Calculated properties

r²SCAN predicts that monoclinic ZrO2 (P21/c) with compensating vacancies on 1.56% of the O sites and 6.25 cat.% La successively filling adjacent cation planes perpendicular to the b axis of the polar phase (supercell of Zr30La2O63, σ_ij = 0 for all components) (remark: not checked against measurements) has a pseudocubic lattice parameter, shortest axis of 5.178 Å, an intermediate pseudocubic lattice parameter of 5.260 Å and a longest edge of the pseudocubic cell of 5.341 Å. r²SCAN predicts that an Al_i center in 4H-SiC (P6_3mc) (in the lowest-lying minimum on its diffusion path) (remark: not checked against measurements) has a relaxation volume for q = +3, E_F at the VBM of 11.6 Å^3 and an Ω_rel for q = +3 with E_F at the conduction-band minimum of 12.6 Å^3. B2GP-PLYP-D3(BJ)//ωB97X-D3(BJ) predicts that the gas-phase dissociative electron attachment e⁻ + Et2S → CH3CHSCH2CH3⁻ + H (parent molecule: diethyl sulfide) (remark: not checked against measurements) has a thermochemical threshold E_th(0 K) of 3.41 eV. ωB97M-V//ωB97X-D3(BJ) gives gaseous CF3CH(O)CF3 (remark: not checked against measurements) an adiabatic electron affinity of 3.32 eV. r²SCAN predicts that an O atom (bonded to 1 In and 3 Zn; 3.00 Å from the defect) at an O vacancy holding two H (charge 0; as two H on metals; the missing O was bonded to 1 Ga and 3 Zn; nearest metals Zn at 1.7 Å, Zn at 1.9 Å, Zn at 2.5 Å, Ga at 3.1 Å and In at 3.4 Å) in amorphous InGaZnO4 (remark: not checked against measurements; a learned potential made the glass; with the core hole its sign may differ) has an initial-state O 1s binding energy relative to the average for oxygen in the defect-free film of 0.22 eV and an initial-state ΔBE(O 1s) vs. the same atom without the defect of 0.14 eV. HSE06 gives a Si dangling bond (three O back bonds) near the SiO2/Si(001) interface (model 3) (3.6 Å into the amorphous SiO2 from interface 2, total charge 0, reaction: Si• + H2O → Si-OH + H) (remark: one path at one site in one model; the released atom ends up bonded, not free; not checked against measurements) a forward activation energy of 0.99 eV. rev-vdW-DF2//PBE0-D3(BJ) gives the gas-phase reaction Zn(C2H5)(dmap) → ZnH(C2H5) + CH3N(CH3)CH2C(CH3)O (dmap: 1-dimethylamino-2-propoxide) (remark: the same calculation in ωB97M-V missed its lab check on main-group barriers; the saddle lies below the separated products) a ΔH‡ at 298 K for one step of 126.6 kJ mol⁻¹. RPBE//rev-vdW-DF2 gives decomposition of adsorbed COH to adsorbed OH and adsorbed atomic carbon on Si-terminated CoSi2(111) an activation energy (E_a) relative to the adsorbed reactant state of 1.09 eV. r²SCAN gives Ag on Hf's site in monoclinic HfO2 (P21/c) (in its lowest form at each charge) (remark: not checked against measurements) a relaxation volume for q = -3, E_F at the VBM of 13.5 Å^3, an Ω_rel for q = -3 with E_F at the conduction-band minimum of 10.9 Å^3, a formation energy shift per percent of tensile biaxial (001) strain, q = -3, at E_F = E_V of -299 meV/% and a strain derivative of the defect formation energy under uniaxial tension along [100], charge state -3, Fermi level at the VBM of -179 meV/%. r²SCAN gives an O atom (bonded to 2 In and 2 Zn; 2.99 Å from the defect) at interstitial H (charge -1; as H on metal; nearest metals Zn at 1.7 Å, Zn at 1.8 Å, In at 2.2 Å, Zn at 3.3 Å and Zn at 3.3 Å) in In-Zn-O in the amorphous phase (In:Zn at. ratio 1:1) (remark: not checked against measurements; a learned potential made the glass; usually not the lowest form at this charge; includes a lasting rearrangement of the glass; without the cell's charged background, about 0.2 eV higher per unit of positive charge; with the core hole its sign may differ) an initial-state O 1s binding energy relative to the average for oxygen in the defect-free film of -0.06 eV and an initial-state ΔBE(O 1s) vs. the same atom without the defect of -0.44 eV. transition-state theory on CCSD(T)//PBE0-D3(BJ) predicts that the gas-phase reaction NbEt5 + NH3 → NbEt4(NH2) + C2H6 (remark: not checked against measurements; the barrier from the reactants' complex may be much higher) has a log10 of the reaction frequency per molecule (s⁻¹) in 100 Pa of co-reactant at 200 °C of -4.0, a log10 of the reaction frequency per molecule (s⁻¹) in 100 Pa of co-reactant at 300 °C of -2.9 and a log10 of the reaction frequency per molecule (s⁻¹) in 100 Pa of co-reactant at 400 °C of -2.1. ωB97M-V/C-PCM//B3LYP-D4 gives the aqueous cleavage of the Si-O bond of SiF3-OSiH3 (a cluster model of SiO2) by HF with HCl (3 further explicit waters, etchant at 1 mol/L, its parts already together, an alternative to the lowest path found, associative path) (remark: this method missed its lab check) a Gibbs free energy barrier at 25 °C (largest rise from the reactants or any preceding minimum) of 53.2 kJ mol⁻¹. r²SCAN+rVV10 predicts that the etch step (*Ge)(*Si)(*SiH)SiF + HF(g) + H2O(g) → (*Ge)(*SiH)SiF2 + *SiH + H2O(g) (HF breaking the Si-Si back bond, with H2O as the proton's relay; Ge in place of one of the site's Si neighbours) on dimer-reconstructed Si(100)-(2×1) surface with each dimer atom capped by one H (cell area 1.18 nm²) has a new silicon–fluorine bond length in the product of 1.60 Å and a new silicon–hydrogen bond length in the product of 1.49 Å. r²SCAN-D4//ωB97X-D3(BJ) predicts that gaseous TiCl2(NEt2)⁻ (triplet, anion of: dichloro(diethylamido)titanium) (remark: the singlet is spin-contaminated, so the true gap may differ much) has an E(singlet) − E(triplet) of 0.24 eV. RPBE//rev-vdW-DF2 gives Cl atom transfer from adsorbed SiCl3N(CH3)2 to the Si-terminated (112) surface of tetragonal MoSi2, leaving SiCl2N(CH3)2* (remark: the saddle is mainly another motion than the bond's breaking) an E_TS − E(gas-phase reactant) of 1.34 eV. scalar-relativistic r²SCAN predicts that an isolated neutral S–Pt atom pair (lowest-energy spin-unrestricted solution found) has a N↑ − N↓ at 0.7 Å separation of 0.00, a N↑ − N↓ at 0.8 Å separation of 0.00, a N↑ − N↓ at 0.9 Å separation of 2, a N↑ − N↓ at 1 Å separation of 2, a N↑ − N↓ at 1.1 Å separation of 2 and a N↑ − N↓ at 1.2 Å separation of 2. LAK on r²SCAN geometries predicts that an O atom (bonded to 4 In; 3.02 Å from the defect) at interstitial H (charge +1; as a hydroxyl; nearest metals Zn at 2.3 Å, In at 2.6 Å, In at 2.7 Å, In at 2.7 Å and Zn at 3.0 Å) in amorphous In-Ga-Zn oxide (In:Ga:Zn = 5:1:3) (remark: such values missed their lab check; a learned potential made the glass) has a ¹⁷O NMR quadrupolar coupling parameter C_Q of 1.92 MHz. CCSD(T)//PBE0-D3(BJ) predicts that the gas-phase reaction ScPhCl2 → ScCl2 + Ph (remark: not checked against measurements) has a bond strength as the dissociation enthalpy at T = 298 K of 347.2 kJ mol⁻¹. r²SCAN gives the V_Ta–H complex in TaN (P-62m) (lowest in energy of the symmetry-distinct Ta sites) (remark: not checked against measurements) a log10 of the vacancy concentration per host atom required to trap 50% of the H at 100 °C of -18.4, a log10 of the vacancy concentration per host atom required to trap 50% of the H at 400 °C of -10.5 and a log10 of the vacancy concentration per host atom required to trap 50% of the H at 800 °C of -6.9. ωB97M-V/SMD//B3LYP-D4 with no outer waters and a literature proton hydration energy predicts that the acid dissociation [In(OH)2(H2O)4]⁺ ⇌ [In(OH)3(H2O)3] + H⁺ in water (remark: this method missed its lab check; the method's mean absolute error on like measurements is 4.1 log units) has a −log K_a at 25 °C of 5.7 and a standard molar Gibbs energy of reaction at 25 °C of 32.8 kJ mol⁻¹. harmonic transition-state theory on RPBE//rev-vdW-DF2 predicts that the elementary step CH3CH2OH* → CH3CH2O* + H* on F-covered Mo(110) with 10.7 preadsorbed F atoms per nm² (A = 1.12 nm²) (remark: the layer has a lower arrangement that the search missed; the barrier may be too high, as the path starts above the reactants' lowest state) has a log10 of the forward rate constant in s⁻¹ at 200 °C of 5.0, a log10 of the forward rate constant in s⁻¹ at 300 °C of 6.5, a log10 of the forward rate constant in s⁻¹ at 400 °C of 7.5 and a common logarithm of the rate constant of the back reaction in s⁻¹ per site, at 300 °C and unit coverages of -1.4. r²SCAN+rVV10 predicts that polar orthorhombic (Pca21) Hf0.5Zr0.5O2 with Ba on 6.25% of the cation sites and compensating vacancies on 3.12% of the O sites ((111) film at +2% biaxial strain, one quasi-random Hf15Zr15Ba2O62 cell, single domain, axis 1 the long one and 3 along the polarization as counted from fluorite) (remark: the polar phase is strongly distorted) has an elastic stiffness coefficient C33, clamped-ion contribution of 418 GPa. B2GP-PLYP-D3(BJ)//ωB97X-D3(BJ) gives the gas-phase dissociation PHEt → PEt + H (remark: not checked against measurements) a bond dissociation energy at 0 K of 3.14 eV. harmonic transition-state theory on r²SCAN+rVV10//rev-vdW-DF2 gives the reaction Ir(EtCp)(cod)* + H* → Ir(cod)* + EtCpH* on Al/Ir-terminated IrAl(110) (EtCpH: 1-ethylcyclopentadiene, cod: 1,5-cyclooctadiene) (remark: the same calculation in rev-vdW-DF2 missed its lab check on barriers; the path may rise further; a lower path, on which other bonds change too, may exist; only an estimate, as no saddle converged) a log10(k_f/s⁻¹) at 200 °C, per site at unit coverages of -4.8, a log10(k_f/s⁻¹) at 300 °C, per site at unit coverages of -1.7, a log10(k_f/s⁻¹) at 400 °C, per site at unit coverages of 0.5 and a common logarithm of the rate constant of the back reaction in s⁻¹ per site, at 300 °C and unit coverages of -19.7.